* tetragonal RuNb8 (I4/mmm, tetragonal), under uniaxial strain of -1% in the [100] direction: r2SCAN unit-cell parameter c 3.281 Å, calculated density 8.996 g/cm³, mean nearest-neighbour distance 2.793 Å, shortest center-to-vertex distance in the Nb coordination polyhedron 2.780 Å, maximum first-shell bond length around niobium 3.310 Å, mean transverse strain ε_trans 0.343 %
* PdGa2F8 (C2/m): rev-vdW-DF2 (remark: doubtful) atomic volume 12 Å3/atom